rev-vdW-DF2 gives the reaction Hf(MeCp)(CH3)* → Hf(CH3)* + (MeCp)* on Hf/N-terminated HfN(100) (remark: DFT didn't follow the whole path) a Hf–C distance in the transition state, breaking bond of 3.83 Å, an imaginary frequency of the transition state (magnitude, rigid slab) of 70 cm⁻¹, a Bader charge on the adsorbate in the transition state (net) of -0.71 e and a zero-point energy correction to the forward activation energy of -0.06 eV.